## ordered TiSi0.5Ge0.5 in Cmmm
PBEsol results
unit-cell parameter a: 3.641 angstrom
b: 4.320 angstrom
c-axis length: 7.538 angstrom
volumetric mass density: 5.502 g/cm^3
average nearest-neighbor distance: 2.597 angstrom
shortest interatomic distance: 2.574 angstrom

## Ga4SbAs3 in P-43m
PBE results
bulk modulus: 55 GPa

## TiMo2TaS8 in Pmm2, neutral V_Mo (site 2 of 2), 24-atom cell, from the pure elements
PET-OMat-S (machine-learned potential) results
remark: doubtful: it includes the strain energy of another functional's geometry
E_form: 5.71 eV

## Pb2ZrTiO6 in Amm2, (010)-oriented surface, 16.0 Å film
LDA results
remark: doubtful: it includes the strain energy of another functional's geometry
surface formation energy: 1.00 J/m^2

## Heusler Ni2MnIn, (110)-oriented surface, 4.3 Å film
PBE results
average nearest-neighbor distance: 2.510 angstrom
geometric slab thickness excluding atomic radii: 2.836 angstrom
shortest interatomic distance: 2.451 angstrom

## Mg2PCl in R3m, S_Cl, 1 in 7
MACE-MPA-0 (machine-learned potential) results
energy of substitution: -0.52 eV

## Zn2SiGeN4 in P2_1
r²SCAN results
mean clamped-ion dielectric constant: 4.944
polarization-averaged long-wavelength refractive index: 2.224

## Fe2NiAl3 in P-3m1
PET-OMat-S (machine-learned potential) results
VRH shear modulus G: 111.2 GPa
aggregate Young's modulus Y (VRH): 274.3 GPa
ω_max(Γ) of the simulation cell: 364.6 cm^-1
formation energy referenced to the Pm-3m phases of FeAl and NiAl: -23.91 meV/atom
Poisson's ratio from the Hill-averaged bulk and shear moduli: 0.233
longitudinal sound speed in the polycrystalline material: 7.349 km/s

## ordered GeS0.25Se0.75, atomically thin sheet
PBEsol results
unit-cell parameter a: 3.900 angstrom
b: 8.040 angstrom
average nearest-neighbor distance: 2.476 angstrom
geometric thickness (center to center of the outermost atoms): 2.691 angstrom
average distance d_avg from Se to the 3 nearest atoms: 2.612 angstrom

## Ta2MoCo9 in R-3m, (0001)-oriented surface, 12.3 Å film
r²SCAN results
remark: doubtful: it includes the strain energy of another functional's geometry
surface formation energy: 3.07 J/m^2

## ordered Ba0.5Ca0.5Al4 in Cmmm
LDA results
remark: doubtful: it includes the strain energy of another functional's geometry
ΔHf: -0.22 eV per atom

## ordered HfSe0.25S1.75, atomically thin sheet
LDA results
ionization energy: 6.31 eV